Simulation summary

SevenNet-l3i5 (machine-learned potential) run on AlIn₄Sr₅ [P4/mmm, no. 123] finished: GH = 11.41 GPa, Hill-averaged Young's modulus = 30.18 GPa, elastic stiffness coefficient c11 = 34.77 GPa, elastic stiffness coefficient c12 = 24.92 GPa, elastic stiffness coefficient c13 = 25.04 GPa, elastic stiffness coefficient c33 = 35.12 GPa
MACE-MPA-0 (machine-learned potential) run on Mg2CdZnO4 [P3m1] finished: GH = 34.12 GPa, Hill-averaged Young's modulus = 92.22 GPa, elastic stiffness coefficient c11 = 148.7 GPa, elastic stiffness coefficient c12 = 79.16 GPa, elastic stiffness coefficient c13 = 75.73 GPa, elastic stiffness coefficient c33 = 174.8 GPa
MACE-MPA-0 (machine-learned potential) run on Hf₂MgO₅ [Cmcm, no. 63] finished: GH = 63.00 GPa, Hill-averaged Young's modulus = 163.3 GPa, ν (Hill average) = 0.296, polycrystalline longitudinal elastic wave velocity vl = 5.549 km/s, aggregate shear-wave velocity VS = 2.988 km/s, Debye characteristic temperature from elastic data = 416.4 K
PET-OMat-S (machine-learned potential) run on CoCu₃ [P6₃/mmc, no. 194] finished: GH = 53.90 GPa, Hill-averaged Young's modulus = 144.7 GPa, elastic stiffness coefficient c11 = 230.1 GPa, elastic stiffness coefficient c12 = 138.0 GPa, elastic stiffness coefficient c13 = 94.32 GPa, elastic stiffness coefficient c33 = 266.4 GPa
MACE-MPA-0 (machine-learned potential) run on B2Al3As3Sb2 [R3m] finished: GH = 31.35 GPa, Hill-averaged Young's modulus = 82.93 GPa, elastic stiffness coefficient c11 = 117.5 GPa, elastic stiffness coefficient c12 = 54.75 GPa, elastic stiffness coefficient c13 = 52.35 GPa, elastic stiffness coefficient c33 = 151.7 GPa
PBE run on HgMnS₂ [P4̄m2, no. 115] (remark: not the ground state) finished: GH = 15.93 GPa, Hill-averaged Young's modulus = 43.63 GPa, elastic stiffness coefficient c11 = 83.07 GPa, elastic stiffness coefficient c12 = 36.11 GPa, elastic stiffness coefficient c13 = 49.10 GPa, elastic stiffness coefficient c33 = 66.42 GPa
r²SCAN run on AgO₃P [Fd3̄m, no. 227] finished: GH = 103.5 GPa, Hill-averaged Young's modulus = 270.5 GPa, elastic stiffness coefficient c11 = 342.6 GPa, elastic stiffness coefficient c12 = 178.8 GPa, elastic stiffness coefficient c44 = 121.1 GPa
PET-OMat-S (machine-learned potential) run on FeRu [Fd3̄m, no. 227] (remark: not the ground state) finished: GH = 100.4 GPa, Hill-averaged Young's modulus = 243.3 GPa, ω_max(Γ) of the simulation cell = 215.9 cm^-1, energy relative to the R3̄m ordering = 0.401 meV per atom, ν (Hill average) = 0.211, polycrystalline longitudinal elastic wave velocity vl = 5.214 km/s